Calculated properties

## orthorhombic Mn1 Ta1 V1 in Imma
DFT-HSE06 results
mean atomic volume: 14 Å³ per atom

## GaCl2I in C2/m, at 1.5 GPa
rVV10 results
mean atomic volume: 30 Å³ per atom

## PdNi2Zn in P4/mmm
rMS-RPBEl results
mean atomic volume: 12 Å³ per atom

## Mg2Cd4SeTe5 in P3m1
PET-OMat-S (machine-learned potential) results
mean atomic volume: 35 Å³ per atom